a-InGaZnO4 at a low density of 5.53 g/cm³, Zn atom (neighbours O at 1.91, 2.01, 2.02 and 2.12 Å; H at 1.79 Å; nearest metal In at 3.04 Å; 1.79 Å from the defect) at interstitial H (charge 0; as H on metal; nearest metals Zn at 1.8 Å, Zn at 1.8 Å, Zn at 3.4 Å, Zn at 3.4 Å and Ga at 3.5 Å) by r2SCAN meta-GGA (remark: a learned potential made the glass; the isotropic part lacks core polarization; this form is never the stable one in HSE06) -> a_iso(⁶⁷Zn) -47.3 MHz, ⁶⁷Zn hyperfine principal value (smallest in magnitude) -29.4 MHz, intermediate-magnitude ⁶⁷Zn A-tensor principal component -49.9 MHz, principal ⁶⁷Zn HFCC (largest in magnitude) -62.4 MHz
amorphous Ga-Zn oxide (Ga:Zn = 1:1), Zn atom (neighbours O at 1.98, 2.00, 2.05 and 2.16 Å; H at 1.76 Å; nearest metal Ga at 3.05 Å; 1.76 Å from the defect) at interstitial H (charge 0; as H on metal; nearest metals Zn at 1.8 Å, Ga at 2.6 Å, Ga at 2.7 Å, Ga at 2.8 Å and Ga at 2.9 Å) by HSE06 on r²SCAN geometries (remark: a learned potential made the glass; the isotropic part lacks core polarization; this form is never the stable one in HSE06) -> a_iso(⁶⁷Zn) 0.9 MHz, ⁶⁷Zn hyperfine principal value (smallest in magnitude) -2.6 MHz, intermediate-magnitude ⁶⁷Zn A-tensor principal component -14.5 MHz, principal ⁶⁷Zn HFCC (largest in magnitude) 19.6 MHz
amorphous oxide with a metal composition of In:Ga:Zn = 1:3:2, Zn atom (neighbours O at 1.94, 2.02, 2.05 and 2.13 Å; nearest metal Ga at 2.95 Å; 1.86 Å from the defect) at an O vacancy (charge +1; the missing O was bonded to 2 Ga and 1 Zn; nearest metals Ga at 1.6 Å, Zn at 1.9 Å, Ga at 2.5 Å, Ga at 3.0 Å and In at 3.5 Å) by r2SCAN meta-GGA (remark: not checked against measurements; a learned potential made the glass; it may ionize in a larger cell; the isotropic part lacks core polarization; this form is never the stable one in HSE06) -> a_iso(⁶⁷Zn) 49.0 MHz, ⁶⁷Zn hyperfine principal value (smallest in magnitude) 46.2 MHz, intermediate-magnitude ⁶⁷Zn A-tensor principal component 47.1 MHz, principal ⁶⁷Zn HFCC (largest in magnitude) 53.7 MHz
amorphous oxide with a metal composition of In:Ga:Zn = 4:2:3, Zn atom (neighbours O at 1.90, 1.97, 2.04 and 2.15 Å; H at 1.72 Å; nearest metal Zn at 2.76 Å; 1.72 Å from the defect) at interstitial H (charge 0; as H on metal; nearest metals Zn at 1.7 Å, In at 2.4 Å, Zn at 3.0 Å, In at 3.2 Å and Zn at 3.2 Å) by LAK on r²SCAN geometries (remark: a learned potential made the glass; the structure isn't a minimum in HSE06; the isotropic part lacks core polarization; this form is never the stable one in HSE06) -> a_iso(⁶⁷Zn) -84.0 MHz, ⁶⁷Zn hyperfine principal value (smallest in magnitude) -64.0 MHz, intermediate-magnitude ⁶⁷Zn A-tensor principal component -81.0 MHz, principal ⁶⁷Zn HFCC (largest in magnitude) -108 MHz
a-In-Zn-O (cation ratio In:Zn = 1:1), Zn atom (neighbours O at 1.93, 1.97 and 2.01 Å; nearest metal Zn at 2.78 Å; 1.67 Å from the defect) with the most spin in its sphere at an O vacancy (charge +1; the missing O was bonded to 1 In and 2 Zn; nearest metals Zn at 1.7 Å, Zn at 1.9 Å, In at 2.1 Å, Zn at 3.4 Å and Zn at 3.5 Å) by LAK on r²SCAN geometries (remark: not checked against measurements; a learned potential made the glass; the isotropic part lacks core polarization; this form is never the stable one in HSE06) -> a_iso(⁶⁷Zn) 227 MHz, ⁶⁷Zn hyperfine principal value (smallest in magnitude) 216 MHz, intermediate-magnitude ⁶⁷Zn A-tensor principal component 218 MHz, principal ⁶⁷Zn HFCC (largest in magnitude) 247 MHz
amorphous Ga-Zn oxide (Ga:Zn = 1:5), Zn atom (neighbours O at 1.94, 1.96 and 1.98 Å; nearest metal Ga at 2.80 Å; 1.84 Å from the defect) at an O vacancy (charge +1; the missing O was bonded to 1 Ga and 3 Zn; nearest metals Ga at 1.7 Å, Zn at 1.8 Å, Zn at 2.8 Å, Zn at 2.8 Å and Zn at 3.1 Å) by LAK on r²SCAN geometries (remark: not checked against measurements; a learned potential made the glass; the isotropic part lacks core polarization; this form is never the stable one in HSE06) -> a_iso(⁶⁷Zn) 93.0 MHz, ⁶⁷Zn hyperfine principal value (smallest in magnitude) 80.0 MHz, intermediate-magnitude ⁶⁷Zn A-tensor principal component 85.0 MHz, principal ⁶⁷Zn HFCC (largest in magnitude) 113 MHz
a-Ga-Zn-O (cation ratio Ga:Zn = 1:2), Zn atom (neighbours O at 1.90, 1.97, 2.03 and 2.08 Å; nearest metal Zn at 2.99 Å; 3.94 Å from the defect) at interstitial H (charge 0; as H on metal; nearest metals Zn at 1.7 Å, Zn at 1.8 Å, Zn at 1.9 Å, Zn at 2.8 Å and Zn at 3.5 Å) by HSE06 on r²SCAN geometries (remark: a learned potential made the glass; the structure isn't a minimum in HSE06; the isotropic part lacks core polarization; this form is never the stable one in HSE06) -> a_iso(⁶⁷Zn) -8.1 MHz, ⁶⁷Zn hyperfine principal value (smallest in magnitude) -5.4 MHz, intermediate-magnitude ⁶⁷Zn A-tensor principal component -9.3 MHz, principal ⁶⁷Zn HFCC (largest in magnitude) -9.7 MHz
amorphous In-Ga-Zn oxide (In:Ga:Zn = 1:3:6), Zn atom (neighbours O at 1.90, 1.92, 1.99 and 2.08 Å; nearest metal Ga at 2.72 Å; 4.28 Å from the defect) at an O vacancy (charge +1; the missing O was bonded to 2 Ga and 2 Zn; nearest metals Ga at 1.8 Å, Zn at 1.9 Å, Ga at 2.4 Å, Zn at 2.4 Å and Ga at 3.5 Å) by r2SCAN meta-GGA (remark: not checked against measurements; a learned potential made the glass; the isotropic part lacks core polarization; this form is never the stable one in HSE06) -> a_iso(⁶⁷Zn) 6.7 MHz, ⁶⁷Zn hyperfine principal value (smallest in magnitude) 6.0 MHz, intermediate-magnitude ⁶⁷Zn A-tensor principal component 6.3 MHz, principal ⁶⁷Zn HFCC (largest in magnitude) 7.9 MHz
a-In-Zn-O (cation ratio In:Zn = 1:2), Zn atom (neighbours O at 1.90, 1.92 and 1.96 Å; nearest metal In at 2.86 Å; 3.41 Å from the defect) at an O vacancy holding one H (charge 0; as H on metal; the missing O was bonded to 4 Zn; nearest metals Zn at 1.7 Å, Zn at 1.8 Å, Zn at 2.3 Å, Zn at 3.2 Å and Zn at 3.4 Å) by HSE06 on r²SCAN geometries (remark: not checked against measurements; a learned potential made the glass; the isotropic part lacks core polarization; this form is never the stable one in HSE06) -> a_iso(⁶⁷Zn) -20.1 MHz, ⁶⁷Zn hyperfine principal value (smallest in magnitude) -17.9 MHz, intermediate-magnitude ⁶⁷Zn A-tensor principal component -18.7 MHz, principal ⁶⁷Zn HFCC (largest in magnitude) -23.7 MHz
amorphous oxide with a metal composition of In:Ga:Zn = 1:2:1, Zn atom (neighbours O at 1.84, 1.92 and 1.93 Å; nearest metal Ga at 3.06 Å; 2.03 Å from the defect) at an O vacancy (charge +1; the missing O was bonded to 1 In, 1 Ga and 1 Zn; nearest metals Ga at 1.9 Å, Zn at 2.0 Å, In at 2.9 Å, Ga at 3.1 Å and Ga at 3.2 Å) by HSE06 on r²SCAN geometries (remark: not checked against measurements; a learned potential made the glass; the isotropic part lacks core polarization; this form is never the stable one in HSE06) -> a_iso(⁶⁷Zn) 44.2 MHz, ⁶⁷Zn hyperfine principal value (smallest in magnitude) 37.4 MHz, intermediate-magnitude ⁶⁷Zn A-tensor principal component 39.4 MHz, principal ⁶⁷Zn HFCC (largest in magnitude) 55.7 MHz
amorphous Ga-Zn oxide (Ga:Zn = 2:1), Zn atom (neighbours O at 1.95, 1.96, 2.03 and 2.46 Å; nearest metal Zn at 3.01 Å; 2.07 Å from the defect) at an O vacancy holding one H (charge 0; as H on metal; the missing O was bonded to 2 Ga and 2 Zn; nearest metals Ga at 1.9 Å, Zn at 2.1 Å, Ga at 2.1 Å, Zn at 3.2 Å and Ga at 3.2 Å) by r2SCAN meta-GGA (remark: not checked against measurements; a learned potential made the glass; the isotropic part lacks core polarization; this form is never the stable one in HSE06) -> a_iso(⁶⁷Zn) 53.2 MHz, ⁶⁷Zn hyperfine principal value (smallest in magnitude) 50.1 MHz, intermediate-magnitude ⁶⁷Zn A-tensor principal component 50.5 MHz, principal ⁶⁷Zn HFCC (largest in magnitude) 59.0 MHz
amorphous oxide with a metal composition of In:Ga:Zn = 2:1:2, Zn atom (neighbours O at 1.90, 1.97 and 2.02 Å; nearest metal Zn at 2.73 Å; 1.57 Å from the defect) with the most spin in its sphere at an O vacancy (charge +1; the missing O was bonded to 1 In and 3 Zn; nearest metals Zn at 1.6 Å, Zn at 1.9 Å, In at 2.5 Å, Zn at 3.2 Å and Zn at 3.5 Å) by LAK on r²SCAN geometries (remark: not checked against measurements; a learned potential made the glass; the isotropic part lacks core polarization; this form is never the stable one in HSE06) -> a_iso(⁶⁷Zn) 321 MHz, ⁶⁷Zn hyperfine principal value (smallest in magnitude) 308 MHz, intermediate-magnitude ⁶⁷Zn A-tensor principal component 311 MHz, principal ⁶⁷Zn HFCC (largest in magnitude) 345 MHz